Calculated properties

cubic Ca$_{2}$Si, +3% uniaxial strain along [001]
functional: PBEsol
theoretical E$_{g}$ (direct): 0.361 eV
expt.: unstrained Ca2Si (Pnma): band gap 0.9 eV (298 K)